First-principles data

Compound, Space group, System, Method, Remark, Result
first intermediate in the aqueous oxidation of the Ge-Si bond of Ge(OH)3-SiH3 (a cluster model of SiGe) by H2O2 with F⁻, -, "3 further explicit waters, etchant at 1 mol/L, its parts already together, multistep oxidation; at this point: with the bond whole", ωB97M-V/SMD//B3LYP-D4, -, Wiberg index of the scissile Ge–Si bond to the leaving group 0.84; intrinsic atomic orbital partial charge on the central germanium atom 1.25 e; partial charge on the leaving silicon from intrinsic atomic orbital analysis 0.58 e
cubic AlN, F-43m, "Li interstitial at the (111) intrinsic stacking fault, charge state +1", HSE06 on r²SCAN geometries (VASP), not checked against measurements; uncertain by about 0.02 eV from the potential step across the fault, "minimum segregation energy over sites in the planar fault, for the side of the polar fault on which the defect has the lower energy, negative if bound to the fault 0.511 eV; dopant segregation energy at the most favorable site near the fault, taken from the side of the polar fault with the lower dopant energy, negative values meaning segregation is favored -0.003 eV"